a-InGaZnO4 (cooling rate 3 K/ps), Ga atom (bonded to 5 O at 1.91 to 2.14 Å), sample 3, generated by quenching, no defect introduced
functional: r2SCAN with semicore states
remark: such values missed their lab check; a learned potential made the glass
gallium-71 quadrupolar coupling C_Q: -21.6 MHz